Formula	System	Theory	Remark	Mean energy of the second-lowest Ti d level in the conduction band (above the valence band edge) [eV]	Bottom of the second-lowest Ti d level in the conduction band (above the valence band edge) [eV]	Top of the second-lowest Ti d level in the conduction band (above the valence band edge) [eV]	Filling of the second-lowest Ti d level in the conduction band [%]	Share on Ti of the second-lowest Ti d level in the conduction band [%]
InGaZnO4 (R3m) with [Ti_In] = 7.7×10²⁰ cm⁻³ (6.25% of all In sites)	Ga and Zn ordered into separate layers, periodic impurities in the neutral charge state, lattice vectors from r2SCAN before doping, SOC off	DFT (r2SCAN)	not checked against measurements	2.87	2.78	2.98	0.0	79